compound  space group  case  experiment  method  remark  result
InGaAl2As2Sb2  Pm  -  -  SevenNet-l3i5 (machine-learned potential)  -  bulk modulus B 52 GPa
trigonal ZrMoSeTe$_{3}$  P3m1, #156  -  -  rev-vdW-DF2  -  calculated density 6.804 g/cm³; avg. NN distance r$_{NN}$ 2.752 Å; a-axis length 3.661 Å; c 13.64 Å; average nearest-neighbor distance at the 6-coordinate Zr site 2.789 Å
tetragonal Zn$_{4}$GeSiO$_{8}$  I$\bar{4}$, #82  -1% axial strain in the [110] direction  -  PBE  -  c 6.666 Å; calculated density 4.796 g/cm³; avg. NN distance r$_{NN}$ 1.791 Å; distance from germanium to the closest atom in its first coordination shell 1.776 Å; maximum first-shell Ge–neighbour separation r$_{max}$ 1.778 Å; average lateral strain 0.339 %
B2 AlIr  Pm$\bar{3}$m, #221  -  -  optB88-vdW  doubtful: the average over energy may be far from the value at the Fermi level itself, and can even change the other way  density of states within about 0.2 eV of the Fermi energy 0.379 states/eV per atom
orthorhombic Ti$_{2}$VCN$_{2}$  Imm2, #44  -  -  PET-OMAD-S (machine-learned potential)  -  heat of formation -1.44 eV/atom
cubic CrFeCoCu  F$\bar{4}$3m, #216  -  -  r2SCAN  -  magnetic moment 1.87 μ_B/atom
tetragonal Hf$_{3}$NbO$_{8}$  P$\bar{4}$m2, #115  -  -  MACE-MPA-0 (machine-learned potential)  without LO-TO splitting  highest-frequency Γ mode without LO–TO splitting 682 cm⁻¹
rhombohedral ZnBi$_{2}$SnO$_{6}$  R3, #146  -  -  PBEsol  -  heat of formation -1.45 eV/atom
orthorhombic Sc$_{2}$HfGeO$_{7}$  Cmc2$_{1}$, #36  -  -  PBE  -  heat of formation -2.83 eV/atom
ZnSnBr6  -  sheet  -  PBEsol  -  E$_{vac}$ − E$_{CBM}$ 4.99 eV
tetragonal Hf$_{2}$TiCN$_{2}$  I4mm, #107  (001) biaxial strain, ε = +1%  -  PBE  -  density of states within about 0.2 eV of the Fermi energy 0.329 states/eV per atom
hexagonal TaSTe  P$\bar{6}$m2, #187  -  -  PBEsol  -  density of states within about 0.2 eV of the Fermi energy 1.144 states/eV per atom
monoclinic BiSbTe$_{3}$  P2/m, #10  +2% axial strain in the [010] direction  -  PBE+D3  -  volume 34.6 Å³ per atom
HfTiNbN3  P-3m1  +1.5% uniaxial strain along [0001]  -  r2SCAN  -  density of states within about 0.4 eV of the Fermi energy 0.391 states/eV per atom; E$_{strain}$ 2.192 meV atom⁻¹; uniaxial tensile stress (negative in compression) 4.386 GPa
La2NiZnBi4  P-4m2  at 4 GPa  -  PET-OMat-S (machine-learned potential)  -  volume 25.4 Å³ per atom
hexagonal NbWS$_{4}$  P$\bar{6}$m2, #187  ε$_{biax}$ = +1% in the (0001) plane, all other strains zero  -  PBE+D3(BJ)  -  density of states within about 0.2 eV of the Fermi energy 0.435 states/eV per atom; E$_{strain}$ 2.990 meV atom⁻¹; avg. in-plane stress (+ = tension) 2.634 GPa
monoclinic Pb$_{4}$SSe$_{2}$Te  Cm, #8  (100) biaxial strain, ε = +0.75%  -  PBEsol  -  volume 29.1 Å³ per atom
hexagonal TiReS$_{4}$  P$\bar{6}$m2, #187  at a pressure of 2 GPa  -  LDA (VWN)  -  calculated band gap 0.00 eV
Ge2Y2Te5  P-3m1  -  -  SCAN  -  calculated direct band gap 0.929 eV
spinel cadmium aluminum sulfide  -  -  -  LDA  doubtful: the result may have an error that comes from the set-up or the analysis  m$_{e}$* 0.34 m0
Mg3Zn2Cd3S8  Pm  -  -  PBE  doubtful: it includes the strain energy of another functional's geometry  heat of formation -0.96 eV/atom
orthorhombic manganese disulphide  Pnnm, #58  (001) biaxial strain, ε = +1.5%  -  RPBE  -  magnetic moment 0.00 μ_B/atom
rhombohedral Mg$_{3}$Pb$_{5}$S$_{7}$Se  R3m, #160  (0001) biaxial strain, ε = +0.8%  -  PBE0  -  calculated direct band gap 1.750 eV
PbTiO3  Pm-3m  on the lattice of PbZrO3  unstrained PbTiO3 (P4mm): bulk modulus = 81.56 GPa  PET-OMAD-S (machine-learned potential)  -  bulk modulus B 86 GPa